According to SevenNet-l3i5 (machine-learned potential), PtNiSi4 in R-3m (at 2.5 GPa) (remark: doubtful: it relaxed to a cell whose proportions differ from the given one's by over 8%) has an average volume per atom of 14.4 Å3/atom.

According to HSE06, tetragonal YNbO4 (yttrium niobium oxide) in P-4m2, #115 has a theoretical direct band gap of 3.510 eV. In the lab, YNbO4 (C2/c) shows an optical gap of 4.4 eV (luminescence excitation spectrum).

According to GGA-PBEsol, monoclinic SnGe4Te5 in Cm, #8 has a ΔHf of -0.13 eV per atom.

According to r²SCAN, orthorhombic BaSnZr2O6 (barium tin zirconium oxide) in Pmm2, #25 (-3.6% biaxial strain in the (010) plane) has a theoretical bandgap of 3.16 eV.

According to GGA-PBEsol, NiCu4 in R-3m has a theoretical bandgap of 0.00 eV. In experiments on Cu0.8Ni0.2 (alloy), the band gap is 0 eV (metallic, no gap).

At the vdW-DF2 level, monoclinic GeSi5N8 in Pm, #6 shows a theoretical direct band gap of 4.156 eV.

At the PET-OMat-S (machine-learned potential) level, Fe3Co2Mn in Cmmm shows a wavenumber of the lowest-lying optical phonon at the Brillouin zone centre (negative if imaginary) of 135.7 cm⁻¹.

According to PET-MAD-S 1.6 (machine-learned potential), trigonal AuCuSnSb (gold copper tin antimonide) in P3m1, #156 has a compression modulus of 84 GPa.

At the HSE06@PBE level, wurtzite GaN in P63mc (-1.5% biaxial strain in the (11-20) plane) shows a theoretical bandgap of 3.33 eV. Experimentally, unstrained GaN (hexagonal, P63mc) has a band gap of 3.4 eV.

At the PBE+D3(BJ) level, In2GeSiO7 in Cm shows a conduction-band effective mass of 0.30 m_e.

According to HSE06, tetragonal BVO4 in I-4, #82 has a theoretical direct band gap of 4.399 eV.

According to MACE-MPA-0+D3(BJ) (machine-learned potential), trigonal Sn2SSe3 in P-3m1, #164 (at 1.5 GPa) has an average volume per atom of 23.5 Å3/atom.